At the DFT-LDA level, GaTeH (space group P-1) shows a lowest q = 0 optical phonon frequency ν_opt (minus sign if imaginary) of 46.35 cm⁻¹.